DFT results

Crystal  Symmetry  Functional  Refractive index in the long-wavelength limit  ion-clamped dielectric constant  n at 589 nm  Δn(λ → ∞)  Birefringence at 589 nm  Abbe value
Rb2NpF7  C2/c  r2SCAN shifted to the HSE06 gap  1.59  2.54  1.62  0.056  0.060  35